Calculated properties

rhombohedral H6 Pd1 Sr1 [R-3m, #166] / MACE-MPA-0+D3(BJ) (machine-learned potential) / isotropic shear modulus μ (Hill approximation) 26.20 GPa / polycrystalline Young's modulus (Hill) 66.05 GPa / C11 86.74 GPa / C12 26.59 GPa / C13 31.26 GPa / C33 64.41 GPa
trigonal Se4 Te2 Ti1 W2 [P3m1, #156] / rVV10 / calculated band gap 0.0 eV
CsRb3Pb2Sb4 [Amm2] / PBEsol / cell volume per atom 42 Å³ per atom
tetragonal Ni1 Pd1 Si1 [P4/nmm, #129] / r2SCAN / reflectance at 589 nm 53.98 % / index of refraction n for 589 nm light 2.807 / imaginary part of the refractive index at 589 nm 3.147 / index of refraction n for 193 nm light 1.668 / imaginary part of the refractive index at 193 nm 1.990